{"formula": "GeSi2N4(100) surface", "sg": "P2_1/m, No. 11", "case": "13.5 Å thick film", "xc": "RPBE+D3", "ionization potential [eV]": 6.69}
{"formula": "BiAsSeTe2", "sg": "R3m, No. 160", "case": "free-standing 2D crystal, 3L", "xc": "DFT-LDA", "remark": "doubtful", "ionization potential [eV]": 5.16}
{"formula": "Ga2AlAs3", "sg": "Imm2", "case": "(100) surface, 4.0 Å film", "xc": "DFT-LDA", "ionization potential [eV]": 5.60}
{"formula": "LiInO2(100) surface", "sg": "I4_1/amd, No. 141", "case": "8.7 Å thick film", "xc": "HSE06@PBE", "ionization potential [eV]": 6.64}
{"formula": "Ga3P2As(11-20) surface", "sg": "P3m1, No. 156", "case": "5.9 Å thick film", "xc": "GGA-PBEsol", "ionization potential [eV]": 5.33}
{"formula": "TiVO4(010) surface", "sg": "Pc, No. 7", "case": "9.1 Å thick film", "xc": "GGA-PBE", "ionization potential [eV]": 5.30}
{"formula": "SiO2", "case": "(001)-cut slab, ~7 Å thick, outermost O replaced by S", "xc": "GGA-PBE", "ionization potential [eV]": 7.05}
{"formula": "Sb2SeS2", "case": "free-standing 2D crystal", "xc": "PBE0@PBE", "ionization potential [eV]": 6.56}
{"formula": "Ga3Al2P5(11-20) surface", "sg": "R3m, No. 160", "case": "7.8 Å thick film", "xc": "HSE06+D3(BJ)", "ionization potential [eV]": 6.03}
{"formula": "WMoS3Te", "sg": "Pm", "case": "sheet, 1 layer", "xc": "r2SCAN+D3(BJ)", "remark": "doubtful", "ionization potential [eV]": 6.07}
{"formula": "cubic K2SiF6(110) surface", "case": "11.4 Å thick film", "xc": "GGA-PBEsol", "ionization potential [eV]": 8.31}
{"formula": "HgZnS2(11-20) surface", "sg": "P3m1, No. 156", "case": "5.9 Å thick film", "xc": "GGA-PBEsol", "ionization potential [eV]": 5.99}
{"formula": "β-Ga2O3(100) surface", "case": "6.1 Å thick film", "xc": "GGA-PBE", "ionization potential [eV]": 7.05}
{"formula": "CaBe2As2", "sg": "P-3m1", "case": "(11-20) surface, 7.7 Å film", "xc": "GGA-PBEsol", "ionization potential [eV]": 4.13}
{"formula": "Na2HgO2(110) surface", "sg": "I4/mmm, No. 139", "case": "9.8 Å thick film", "xc": "HSE06@PBE", "ionization potential [eV]": 6.15}
{"formula": "CuH", "sg": "P63mc", "case": "(10-10) surface, 9.8 Å film", "xc": "GGA-PBE", "ionization potential [eV]": 4.38}
{"formula": "GeCu2O4(101) surface", "sg": "I-42m, No. 121", "case": "4.1 Å thick film", "xc": "GGA-PBE", "ionization potential [eV]": 7.01}
{"formula": "Cu3In2AlO6(100) surface", "sg": "C2/m, No. 12", "case": "21.1 Å thick film", "xc": "revPBE+D3(BJ)", "ionization potential [eV]": 5.61}
{"formula": "Sb4S3Se3", "sg": "P2/m, No. 10", "case": "free-standing 2D crystal, 2L", "xc": "DFT-LDA", "ionization potential [eV]": 5.37}
{"formula": "Ga2AlSb3", "sg": "P3m1", "case": "(11-20) surface, 8.8 Å film", "xc": "SCAN", "ionization potential [eV]": 4.79}
{"formula": "Li4CaMgSi2(11-20) surface", "sg": "R3m, No. 160", "case": "6.7 Å thick film", "xc": "GGA-PBEsol", "ionization potential [eV]": 3.50}
{"formula": "Cd3Zn2S3Se2(11-20) surface", "sg": "R3m, No. 160", "case": "8.1 Å thick film", "xc": "AM05", "ionization potential [eV]": 5.87}
{"formula": "SiSn(0001) surface", "sg": "P-6m2, No. 187", "case": "H-terminated 7.0 Å slab", "xc": "RPBE", "ionization potential [eV]": 4.40}
{"formula": "3C-SiC(110) surface", "sg": "F-43m, No. 216", "case": "H-terminated 4.6 Å slab", "xc": "GGA-PBE", "ionization potential [eV]": 5.28}